First-principles data

PET-OMAD-S (machine-learned potential) gives AlPt2Y (10-10) (P63/mmc) (3.7 Å thick film) a surface energy of 1.9 J/m2.
SevenNet-0 (machine-learned potential) gives Cu2O3Si (110) (Cmc21) (4.7 Å thick film) a surface energy of 0.5 J/m2.
HSE06 predicts that Au4BaLa (100) (I-4m2) (6.3 Å thick film) (remark: doubtful: it includes the strain energy of another functional's geometry) has a surface energy of 0.7 J/m2.
HISS predicts that Cu2Si (10-10) (P-62m) (15.9 Å thick film) (remark: doubtful: it includes the strain energy of another functional's geometry) has a surface energy of 1.2 J/m2.
MACE-MPA-0 (machine-learned potential) predicts that AgS8V4 (001) (I-4m2) (9.6 Å thick film) has a surface energy of 0.1 J/m2.
r2SCAN predicts that the (101) surface of La4PdNi (P4/mcc) (9.5 Å film) (remark: doubtful: it includes the strain energy of another functional's geometry) has a surface energy of 0.8 J/m2.
HSE06 gives the (100) surface of Hf2WTiO8 (Cmm2) (10.0 Å film) (remark: doubtful: it includes the strain energy of another functional's geometry) a surface energy of 1.0 J/m2.
WC gives Co3Fe2 (0001) (R-3m) (4.0 Å thick film) (remark: doubtful: it includes the strain energy of another functional's geometry) a surface energy of 3.0 J/m2.
LDA predicts that ordered GaP0.6As0.4 (010) (Imm2) (9.8 Å thick film) (remark: doubtful: it includes the strain energy of another functional's geometry) has a surface energy of 0.9 J/m2.
PBEsol predicts that CaLa2Mg (110) (P4/mmm) (11.3 Å thick film) has a surface energy of 0.8 J/m2.
HSE03 predicts that Hf4Ru5Y (110) (P4/mmm) (4.6 Å thick film) (remark: doubtful: it includes the strain energy of another functional's geometry) has a surface energy of 2.3 J/m2.
r2SCAN+SOC gives AgIn2Sc3 (110) (P4/mmm) (7.1 Å thick film) a surface energy of 1.1 J/m2.
HSE06 predicts that the (100) surface of Ti5Te (Cmmm) (8.1 Å film) (remark: doubtful: it includes the strain energy of another functional's geometry) has a surface energy of 1.6 J/m2.
LDA predicts that MnPt2Zr (100) (I4/mmm) (6.0 Å thick film) (remark: doubtful: it includes the strain energy of another functional's geometry) has a surface energy of 2.5 J/m2.
HSE06 gives Ag4Au3Mg2 (001) (C2/m) (8.1 Å thick film) (remark: doubtful: it includes the strain energy of another functional's geometry) a surface energy of 1.1 J/m2.
SevenNet-l3i5 (machine-learned potential) predicts that CuSbYb (11-20) (P63mc) (4.5 Å thick film) has a surface energy of 0.7 J/m2.
PBEsol predicts that HfMg3Ni4 (110) (P4/mmm) (4.3 Å thick film) has a surface energy of 1.4 J/m2.
PBEsol gives Cl6Cs2Mn (110) (Fm-3m) (14.3 Å thick film) a surface energy of 0.1 J/m2.
BLYP predicts that BiO6Ru2 (11-20) (P-31m) (5.2 Å thick film) (remark: doubtful: it includes the strain energy of another functional's geometry) has a surface energy of 0.8 J/m2.
HSE06 predicts that Ag8As (100) (I4/mmm) (13.0 Å thick film) (remark: doubtful: it includes the strain energy of another functional's geometry) has a surface energy of 0.9 J/m2.
BLYP predicts that the (001) surface of Ca3Mg2In2 (Immm) (10.5 Å film) has a surface energy of 0.5 J/m2.
r2SCAN+D4 predicts that Cd2Cs2OSe2 (010) (C2/m) (6.5 Å thick film) has a surface energy of 0.5 J/m2.
rMS-RPBEl predicts that BrCs2I3Sn (100) (Immm) (14.4 Å thick film) (remark: doubtful: it includes the strain energy of another functional's geometry) has a surface energy of 0.0 J/m2.
r2SCAN predicts that the (100) surface of AgCuS (Pnma) (11.9 Å film) has a surface energy of 0.7 J/m2.
HSE03 gives Fe4Ni5Pd (110) (Pmmm) (8.2 Å thick film) (remark: doubtful: it includes the strain energy of another functional's geometry) a surface energy of 1.8 J/m2.
HSEsol+SOC predicts that BrI2La (001) (P21/m) (22.5 Å thick film) (remark: doubtful: it includes the strain energy of another functional's geometry) has a surface energy of 0.1 J/m2.
MACE-MPA-0 (machine-learned potential) gives the (100) surface of BaCaSi (Pnma) (8.4 Å film) a surface energy of 0.7 J/m2.
r2SCAN+rVV10 gives CoHfSi3 (100) (Cmmm) (3.8 Å thick film) a surface energy of 2.1 J/m2.
r2SCAN gives AgBiSTe (100) (P4/nmm) (11.7 Å thick film) a surface energy of 0.2 J/m2.
HSE06 gives HfO3Pb (010) (P21/m) (5.1 Å thick film) a surface energy of 0.9 J/m2.
HSE06 gives NiScTi (10-10) (P-62m) (9.1 Å thick film) (remark: doubtful: it includes the strain energy of another functional's geometry) a surface energy of 2.1 J/m2.
r2SCAN+SOC predicts that ordered W0.5Mo0.5Ge (11-20) (P-6m2) (7.9 Å thick film) (remark: doubtful: it includes the strain energy of another functional's geometry) has a surface energy of 2.2 J/m2.